Computed values

- W$_{2}$SeTe$_{3}$ (Pmc2$_{1}$, orthorhombic), ultrathin sheet, 1 layer: HSE12s calculated smallest direct gap 1.497 eV
- NiAs-type BaO (P63/mmc): r2SCAN calculated smallest direct gap 2.925 eV; vs measured: BaO (NaCl type, Fm-3m): smallest direct gap 3.98 eV (single crystal, 2 K, direct gap at X point)